r2SCAN on r2SCAN+rVV10 geometries run on β-Ga2O3 (010) surface without adsorbates, surface Ga atom (bonded to 3 O, and to Cl of the adsorbate; 0.1 Å below the adsorbate-free surface's top heavy atom; one of 2 alike) beside the adsorbed product of the step MoO2Cl2 → MoO2Cl* + Cl*, 0.73 nm⁻² coverage (remark: the surface is metastable, as it has a lower form; the product may have lower forms) finished: ground-state Bader charge of Ga = 1.82 e, final-state partial charge on Ga from Bader analysis, including the charge of the core hole = 2.17 e, highest minus lowest initial-state Ga 2p3/2 core-level shift (CLS) among like atoms = 0.29 eV
DFT-r2SCAN run on wurtzite GaN in P63mc, #186, H in an interstitial position, charge state +1 finished: Ga Bader charge averaged over 2 atoms located 4.3 Å from the center of the defect = 1.61 e, Q_N (Bader, single atom at r = 4.3 Å from the defect centre) = -1.66 e
r2SCAN on r2SCAN+rVV10 geometries run on amorphous InGaZnO4 with 6.9 OH groups/nm², surface Ga atom (bonded to 4 O, and to N of the adsorbate; 0.9 Å below the adsorbate-free surface's top heavy atom) beside intact adsorbed SiH(NMe2)3, 0.86 nm⁻² coverage (remark: one small patch, and a learned potential made the glass; the surface is metastable, as it has a lower form; at best metastable, as a reacted form is lower) finished: ground-state Bader charge of Ga = 1.90 e, final-state partial charge on Ga from Bader analysis, including the charge of the core hole = 2.27 e
DFT-r2SCAN run on ZB AsGa, B atom occupying an As lattice site, charge state -2 finished: Ga Bader charge averaged over 4 atoms located 2.1 Å from the center of the defect = 0.60 e, As Bader charge averaged over 12 atoms located 3.9 Å from the center of the defect = -0.68 e